First-principles data

DFT-r2SCAN run on MgNi2RuC (space group P4/mmm) finished: atomic volume = 11.5 Å3/atom